r2SCAN-D4/SMD//B3LYP-D4 gives F⁻-induced Si–Ge bond scission in the SiGe model cluster SiH2(GeH3)-GeH3 in water (etchant at 1 mol/L, no additional explicit waters, associative path) (remark: this method missed its lab check; rough, as its top isn't a saddle; with so few waters the barrier may be far off; ωB97M-V's barriers for Ge and SiGe are far above those from measured etch rates) a ΔG‡ at 25 °C (maximum rise in G from the reactants or any prior minimum) of 31.7 kJ mol⁻¹ and a per-bond log10 TST rate (rate in s⁻¹) for 1 M etchant at T = 25 °C of 7.2.